Calculated properties

the gas-phase reaction Al(dmap)(CH3)2 → Al(CH3N(CH3)CH2CH(CH2)O)(CH3) + CH4 (dmap: 1-dimethylamino-2-propoxide) was studied in optB88-vdW//PBE0-D3(BJ) (remark: the same calculation in ωB97M-V missed its lab check on main-group barriers), where its activation enthalpy ΔH‡ at 298 K, one step equals 259.7 kJ mol⁻¹.
the gas-phase formation of SiCl3OCHO and HCl from SiCl4 and HCOOH by protonolysis was studied in r²SCAN-D4//ωB97X-D3(BJ) (remark: the same calculation in ωB97M-V missed its lab check on activation energies), where its enthalpy barrier at 298 K with respect to the free reactants on the singlet potential energy surface equals 62.9 kJ mol⁻¹.
the gas-phase reaction Ta(iPr)Cl4 → TaHCl4 + propene was studied in ωB97M(2)//PBE0-D3(BJ) (remark: not checked against measurements; the saddle lies below the separated products), where its ΔH‡_298K for a single step equals 96.8 kJ mol⁻¹.
Within PW6B95-D3(BJ)//ωB97X-D3(BJ), the oxidative addition reaction Rh(CH2CHCH2)(CO) + NH3 → RhH(CH2CHCH2)(NH2)(CO) in the gas phase (remark: the same calculation in ωB97M-V missed its lab check on activation energies) is found to have an enthalpy barrier at 298 K with respect to the free reactants on the singlet potential energy surface of 36.3 kJ mol⁻¹.
the gas-phase reaction Be(OiPr)2 → Be(OH)(OiPr) + propene was studied in PBE0-D3(BJ) (remark: not checked against measurements), where its ΔH‡_298K for a single step equals 259.3 kJ mol⁻¹ and its Δ‡S (one step, 298 K, 1 bar) equals 4 J/(mol K).
the gas-phase reaction Ga(NMe2)3 + H2O → Ga(NMe2)2(OH) + HNMe2 was studied in ωB97M-V//PBE0-D3(BJ) (remark: not checked against measurements; the reactants first form a complex; the barrier from the reactants' complex may be much higher), where its ΔH‡ (298 K), one step, relative to separated reactants equals -18.9 kJ mol⁻¹, its Gibbs free energy of activation at 298 K and 1 bar (one step, relative to separated reactants) equals 25 kJ mol⁻¹, its Gibbs free energy of activation at 500 K and 1 bar (one step, relative to separated reactants) equals 55 kJ mol⁻¹ and its Gibbs free energy of activation at 700 K and 1 bar (one step, relative to separated reactants) equals 85 kJ mol⁻¹.
the gas-phase reaction GeBr4 + H2O → GeBr3(OH) + HBr was studied in ωB97M-V//PBE0-D3(BJ) (remark: not checked against measurements; the barrier from the reactants' complex may be much higher), where its ΔH‡ (298 K), one step, relative to separated reactants equals 95.3 kJ mol⁻¹, its Gibbs free energy of activation at 298 K and 1 bar (one step, relative to separated reactants) equals 136 kJ mol⁻¹, its Gibbs free energy of activation at 500 K and 1 bar (one step, relative to separated reactants) equals 165 kJ mol⁻¹ and its Gibbs free energy of activation at 700 K and 1 bar (one step, relative to separated reactants) equals 193 kJ mol⁻¹.
Within ωB97M-V//PBE0-D3(BJ), the gas-phase reaction MoEt6 + NH3 → MoEt5(NH2) + C2H6 (remark: not checked against measurements; the barrier from the reactants' complex may be much higher) is found to have a ΔH‡ (298 K), one step, relative to separated reactants of 95.4 kJ mol⁻¹, a Gibbs free energy of activation at 298 K and 1 bar (one step, relative to separated reactants) of 142 kJ mol⁻¹, a Gibbs free energy of activation at 500 K and 1 bar (one step, relative to separated reactants) of 172 kJ mol⁻¹ and a Gibbs free energy of activation at 700 K and 1 bar (one step, relative to separated reactants) of 202 kJ mol⁻¹.
Within PBE0-D3(BJ), the gas-phase reaction Sb(OEt)3 → Sb(OH)(OEt)2 + C2H4 (remark: not checked against measurements) is found to have a ΔH‡_298K for a single step of 246.6 kJ mol⁻¹ and a Δ‡S (one step, 298 K, 1 bar) of -4 J/(mol K).
Within ωB97M-V//PBE0-D3(BJ), the gas-phase reaction SeHPh → Se + C6H6 (remark: not checked against measurements; the program warned about an electronic state; the products need a change of spin) is found to have a ΔH‡_298K for a single step of 189.9 kJ mol⁻¹, a single-step barrier height in Gibbs free energy at 298 K and 1 bar of 193 kJ mol⁻¹, a single-step barrier height in Gibbs free energy at 500 K and 1 bar of 195 kJ mol⁻¹ and a single-step barrier height in Gibbs free energy at 700 K and 1 bar of 198 kJ mol⁻¹.
Within CCSD(T)//ωB97X-D3(BJ), the gas-phase reaction NH3 + SiH(OSiH3)3 → H2 + Si(NH2)(OSiH3)3 (second reactant: a molecular model of a hydride; surface modeled: silica) (remark: not checked against measurements) is found to have an enthalpy barrier at 298 K with respect to the free reactants on the singlet potential energy surface of 150.2 kJ mol⁻¹.
Within ωB97M(2)//PBE0-D3(BJ), the gas-phase reaction GaH2(nPr) → GaH + C3H8 (remark: not checked against measurements) is found to have a ΔH‡_298K for a single step of 235.0 kJ mol⁻¹.
the gas-phase reaction HfI4 + Si(OH)(OSiH3)3 → Hf(OSi(OSiH3)3)I3 + HI (second reactant: a molecular model of a lone silanol; surface modeled: silica) was studied in PW6B95-D3(BJ)//ωB97X-D3(BJ) (remark: not checked against measurements; another of the model's groups binds in the highest saddle, which may lie too low), where its enthalpy barrier at 298 K with respect to the free reactants on the singlet potential energy surface equals -30.9 kJ mol⁻¹.
the gas-phase reaction W(O)HF3 → WOF2 + HF was studied in PBE0-D3(BJ) (remark: not checked against measurements), where its ΔH‡_298K for a single step equals 218.0 kJ mol⁻¹ and its Δ‡S (one step, 298 K, 1 bar) equals 12 J/(mol K).
Within r²SCAN-D4//ωB97X-D3(BJ), the gas-phase oxygen transfer Ir(MeCp) + N2O → IrO(MeCp) + N2 (remark: the same calculation in ωB97M-V missed its lab check on activation energies; strong spin-orbit coupling is left out) is found to have an enthalpy of activation at 298 K (triplet pathway, from separated reactants) of -140.6 kJ mol⁻¹.
the gas-phase formation of Pt(CH3)Cl(CO)2 and CH4 from Pt(CH3)2(CO)2 and HCl by protonolysis was studied in PW6B95-D3(BJ)//ωB97X-D3(BJ) (remark: the same calculation in ωB97M-V missed its lab check on activation energies), where its enthalpy barrier at 298 K with respect to the free reactants on the singlet potential energy surface equals 83.1 kJ mol⁻¹.
the gas-phase reaction RuO4 + Si(CH3)(OSiH3)3 → RuO3(OSi(OSiH3)3)(CH3) (second reactant: a molecular model of a methyl; surface modeled: a low-k organosilicate) was studied in PBE0-D3(BJ)//ωB97X-D3(BJ) (remark: not checked against measurements; spin-contaminated), where its enthalpy barrier at 298 K with respect to the free reactants on the singlet potential energy surface equals 226.4 kJ mol⁻¹.
Within PW6B95-D3(BJ)//ωB97X-D3(BJ), the oxidative addition reaction IrCl(CO)2 + SiH2Cl2 → Ir(SiH2Cl)Cl2(CO)2 in the gas phase (remark: the same calculation in ωB97M-V missed its lab check on activation energies) is found to have an enthalpy barrier at 298 K with respect to the free reactants on the singlet potential energy surface of -38.1 kJ mol⁻¹.
the gas-phase reaction Al(CH3CH(CH3)O)I2 → AlHI2 + CH3C(CH3)O was studied in RPBE//PBE0-D3(BJ) (remark: the same calculation in ωB97M-V missed its lab check on main-group barriers; the saddle lies below the separated products), where its activation enthalpy ΔH‡ at 298 K, one step equals 108.9 kJ mol⁻¹.
Within PW6B95-D3(BJ)//ωB97X-D3(BJ), the gas-phase protolysis CoCp(CO)2 + CH3OH → Co(CH3O)(CO)2 + CpH (remark: the same calculation in ωB97M-V missed its lab check on activation energies) is found to have an enthalpy barrier at 298 K with respect to the free reactants on the singlet potential energy surface of 154.8 kJ mol⁻¹.
Within PBE0-D3(BJ), the gas-phase reaction SiH3(NMe2) + H2O → SiH2(NMe2)(OH) + H2 (remark: not checked against measurements; the barrier from the reactants' complex may be much higher) is found to have a ΔH‡ (298 K), one step, relative to separated reactants of 115.8 kJ mol⁻¹ and a single-step activation entropy from isolated reactants at T = 298 K, p = 1 bar of -157 J/(mol K).
Within PW6B95-D3(BJ)//ωB97X-D3(BJ), the abstraction reaction SiH(CH3)3 + OH → SiH(CH2)(CH3)2 + H2O in the gas phase (remark: the same calculation in ωB97M-V missed its lab check on activation energies) is found to have a ΔH‡ (298 K, doublet path, vs. separated reactants) of -9.2 kJ mol⁻¹.
the gas-phase abstraction MoO2(acac)2 + H → MoO2(CH3C(O)CHC(CH2)O)(acac) + H2 (acac: acetylacetonate) was studied in r²SCAN-D4//ωB97X-D3(BJ) (remark: the same calculation in ωB97M-V missed its lab check on activation energies), where its ΔH‡ (298 K, doublet path, vs. separated reactants) equals -3.7 kJ mol⁻¹.
the gas-phase reaction C6H5NH2 + cyclo[CH2SiH2CH2SiH2] → C6H5NHSiH2CH2SiH2CH3 (second reactant: a molecular model of a carbosilane ring of two Si; surface modeled: a low-k organosilicate) was studied in PW6B95-D3(BJ)//ωB97X-D3(BJ) (remark: not checked against measurements), where its enthalpy barrier at 298 K with respect to the free reactants on the singlet potential energy surface equals 139.6 kJ mol⁻¹.
the homogeneous gas-phase silylation step CuCl + SiH4 → Cu(SiH3) + HCl was studied in r²SCAN-D4//ωB97X-D3(BJ) (remark: not checked against measurements; the saddle lies below the separated products), where its enthalpy barrier at 298 K with respect to the free reactants on the singlet potential energy surface equals 37.7 kJ mol⁻¹.
Within ωB97M(2)//PBE0-D3(BJ), the gas-phase reaction ZrCp2(OtBu)2 → ZrCp2(OH)(OtBu) + Me2C=CH2 (remark: not checked against measurements) is found to have a ΔH‡_298K for a single step of 250.3 kJ mol⁻¹.
Within PW6B95-D3(BJ)//ωB97X-D3(BJ), the gas-phase abstraction Rh(Me-amd)(CO)2 + H → Rh(CH3NC(CH3)NCH2)(CO)2 + H2 (Me-amd: N,N'-dimethylacetamidinate) (remark: the same calculation in ωB97M-V missed its lab check on activation energies) is found to have a ΔH‡ (298 K, doublet path, vs. separated reactants) of 0.0 kJ mol⁻¹.
the gas-phase reaction Ti(N(CH3)2)4 → Ti(CH3NCH2)(N(CH3)2)2 + HN(CH3)2 was studied in RPBE//PBE0-D3(BJ) (remark: the same calculation in ωB97M-V missed its lab check on main-group barriers; the saddle lies below the separated products), where its activation enthalpy ΔH‡ at 298 K, one step equals 136.9 kJ mol⁻¹.
Within ωB97M-V//PBE0-D3(BJ), the gas-phase reaction Ir(thd)(C2H4)2 + H2 → IrH(C2H4)2 + Hthd (thd: 2,2,6,6-tetramethyl-3,5-heptanedionato) (remark: not checked against measurements; the saddle lies below the separated products; oxidative addition wasn't searched) is found to have a ΔH‡ (298 K), one step, relative to separated reactants of 125.2 kJ mol⁻¹, a Gibbs free energy of activation at 298 K and 1 bar (one step, relative to separated reactants) of 154 kJ mol⁻¹, a Gibbs free energy of activation at 500 K and 1 bar (one step, relative to separated reactants) of 176 kJ mol⁻¹ and a Gibbs free energy of activation at 700 K and 1 bar (one step, relative to separated reactants) of 199 kJ mol⁻¹.
the gas-phase reaction GaMe2Cl + H2O → GaMeCl(OH) + CH4 was studied in ωB97M-V//PBE0-D3(BJ) (remark: not checked against measurements; the barrier from the reactants' complex may be much higher), where its ΔH‡ (298 K), one step, relative to separated reactants equals 60.4 kJ mol⁻¹, its Gibbs free energy of activation at 298 K and 1 bar (one step, relative to separated reactants) equals 105 kJ mol⁻¹, its Gibbs free energy of activation at 500 K and 1 bar (one step, relative to separated reactants) equals 135 kJ mol⁻¹ and its Gibbs free energy of activation at 700 K and 1 bar (one step, relative to separated reactants) equals 165 kJ mol⁻¹.
the gas-phase reaction MoOCl4 + SiF(OH)(OSiH3)2 → MoO(OSiF(OSiH3)2)Cl3 + HCl (second reactant: a molecular model of a silanol beside a fluoride; surface modeled: silica) was studied in r²SCAN-D4//ωB97X-D3(BJ) (remark: not checked against measurements), where its enthalpy barrier at 298 K with respect to the free reactants on the singlet potential energy surface equals 3.4 kJ mol⁻¹.
the gas-phase reaction MoF4 + H2 → MoHF3 + HF was studied in CCSD(T)//PBE0-D3(BJ) (remark: not checked against measurements; oxidative addition wasn't searched), where its ΔH‡ (298 K), one step, relative to separated reactants equals 125.4 kJ mol⁻¹.